First-principles data

formula & case & functional & remark & ⁶⁷Zn quadrupolar coupling constant C_Q [MHz] \\
\hline
a-InGaZnO$_4$ model prepared by cooling at 270 K/ps & Zn atom (bonded to 4 O; 3.03 Å from the defect) at interstitial H (charge +1; as a hydroxyl; nearest metals In at 2.4 Å, In at 2.6 Å, Zn at 2.8 Å, Zn at 2.8 Å and Ga at 2.8 Å) & LAK on r2SCAN geometries & such values missed their lab check; a learned potential made the glass & 25.0 \\